According to rev-vdW-DF2, an ordered monolayer of the sulfonic acid C4H10O3S (R-SO3H → RSO3* + H*, R = butyl, H* on a surface anion) on bare GaN(10-10) surface (2.43 molecules per nm², 2 per cell) (remark: not checked against measurements) has a reaction energy per molecule (from the uncoated surface and the gas, negative if favourable) of -4.01 eV and a reaction energy per area (from the uncoated surface and the gas, negative if favourable) of -9.8 eV/nm².
According to LAK ΔSCF on r²SCAN geometries, an In atom (neighbours O at 2.01, 2.12, 2.13, 2.23 and 2.27 Å; nearest metal Ga at 3.37 Å; 2.29 Å from the defect) at an O vacancy (charge +2; the missing O was bonded to 3 In and 1 Ga; nearest metals In at 2.1 Å, Ga at 2.2 Å, In at 2.3 Å, In at 2.6 Å and Ga at 3.4 Å) in indium gallium oxide (amorphous, 1 In per 1 Ga) (remark: not checked against measurements; a learned potential made the glass; without the cell's charged background, about 0.2 eV higher per unit of positive charge) has a core-level In 3d binding-energy shift (relative to its element's mean in the defect-free film) of 0.31 eV.
At the HSE06 on r²SCAN geometries level, cubic ZnS (F-43m) with Cl/(Cl+S) = 6.25% (1.6×10²¹ cm⁻³) (periodic array of neutral dopants, at the undoped r2SCAN lattice, no spin-orbit coupling) (remark: not checked against measurements) shows a band velocity relative to the undoped band's (corrected for the array's band folding, at the Fermi surface) of 1.07, a spectral weight kept by the unfolded band (at the Fermi surface) of 81 %, a share of the band on Cl (at the Fermi surface) of 5.4 % and a share of the band on the replaced atom before doping (at the Fermi surface) of 3.4 %.
At the r²SCAN level, an O atom (bonded to 4 Ga at 1.87 to 2.18 Å) in Ga2O3 in the amorphous state (defect-free, quenched sample 8) (remark: such values missed their lab check; a learned potential made the glass) shows a quadrupole coupling C_Q of ¹⁷O of 2.94 MHz and a field-gradient asymmetry η of 0.76.
According to r²SCAN, a silicon–oxygen defect pair (Si_In–O_i) in cubic indium oxide (charge +1, C1 symmetry, atom: the defect's Si, with 5 O as neighbours) has a single-atom (Einstein) wavenumber (stiffest axis, with all other atoms held) of 595 cm-1, a single-atom (Einstein) wavenumber (middle axis, with all other atoms held) of 526 cm-1 and a single-atom (Einstein) wavenumber (softest axis, with all other atoms held) of 425 cm-1.
According to HSE06 on r²SCAN geometries, a Zn atom (neighbours O at 1.89, 1.96, 1.99 and 2.00 Å; nearest metal Zn at 2.92 Å; 2.22 Å from the defect) at an O vacancy (charge +2; the missing O was bonded to 2 In and 2 Zn; nearest metals Zn at 2.2 Å, In at 2.5 Å, In at 2.6 Å, Zn at 2.7 Å and Zn at 3.1 Å) in indium zinc oxide (amorphous, 1 In per 2 Zn) (remark: such values missed their lab check; a learned potential made the glass) has a quadrupole coupling C_Q of ⁶⁷Zn of 22.5 MHz and a field-gradient asymmetry η of 0.58.
According to r²SCAN+rVV10, the ligand transfer F* + SiCl4 → Cl* + SiFCl3, which hands Cl to a top Al atom (originally bonded to 5 F; already with 1 Cl in place of as many F) on fivefold-coordinated site on the α-AlF3 (01-12) surface (1.92 nm² cell) (remark: not checked against measurements; other bonds change too; the ligand ends on another atom) has a reaction energy (from the separated reactants to the separated products) of -0.20 eV and a desorption energy of the gaseous product of 0.13 eV.
At the r²SCAN on HSE06 geometries level, a nitrogen–nitrogen defect pair (N_O–N_O) in monoclinic zirconia in P21/c (charge +3, spin 1/2, on the O site with 3 Zr at a mean 2.09 Å and the O site with 3 Zr at a mean 2.09 Å, about C1 symmetry, nucleus: Zr with 6 O at 2.04 to 2.26 Å and 1 N at 2.49 Å, 2.49 Å from the atom with the most spin) shows a quadrupole coupling eQVzz/h of ⁹¹Zr of -52.3 MHz and a net spin on the atom (in its Voronoi cell) of 0.022 electrons.